First-principles data

compound  system  method  remark  result
amorphous In-Ga-Zn oxide (In:Ga:Zn = 2:1:1)  O atom (bonded to 2 In, 1 Ga and 1 Zn; 3.01 Å from the defect) at interstitial H (charge +1; as a hydroxyl; nearest metals In at 2.5 Å, Ga at 2.7 Å, In at 2.7 Å, In at 2.8 Å and In at 3.1 Å)  HSE06 on r2SCAN geometries  such values missed their lab check; a learned potential made the glass  nuclear quadrupole coupling constant C_Q of ¹⁷O -3.90 MHz
amorphous InGaZnO4 with a low mass density of 4.75 g cm⁻³  O atom (bonded to 1 Ga and 2 Zn at 1.78 to 2.01 Å), defect-free, quenched sample 6  r²SCAN  such values missed their lab check; a learned potential made the glass  nuclear quadrupole coupling constant C_Q of ¹⁷O 4.90 MHz; asymmetry η_Q of the quadrupole coupling tensor 0.70
amorphous phase of In-Ga-Zn-O with 5:1:3 cation stoichiometry  O atom (bonded to 2 In and 2 Zn; 2.86 Å from the defect) at interstitial H (charge -1; as H on metal; nearest metals In at 2.0 Å, In at 2.0 Å, Zn at 2.4 Å, Zn at 2.8 Å and In at 3.6 Å)  r²SCAN  such values missed their lab check; a learned potential made the glass; usually not the lowest form at this charge  nuclear quadrupole coupling constant C_Q of ¹⁷O 1.90 MHz; asymmetry η_Q of the quadrupole coupling tensor 0.16
amorphous phase of In-Ga-Zn-O with 3:1:2 cation stoichiometry  O atom (bonded to 3 In at 2.09 to 2.15 Å), defect-free, quenched sample 6  HSE06 on r2SCAN geometries  such values missed their lab check; a learned potential made the glass  nuclear quadrupole coupling constant C_Q of ¹⁷O 5.55 MHz